First-principles data

an O vacancy near the interface of orthorhombic Hf0.5Zr0.5O2(100) on amorphous SiO2, 5.8 Å into the amorphous SiO2 from interface 2, at a site bonded to 2 Si by DFT-HSE06 (remark: one site in one model; a metastable level; this method missed its lab check) => vertical level above valence band of orthorhombic Hf0.5Zr0.5O2 (charge +1 to 0) 2.95 eV, ionic relaxation energy in charge state 0 after a vertical transition from charge state +1 2.09 eV, ΔQ between the relaxed geometries of charge states +1 and 0 2.8 amu^½ Å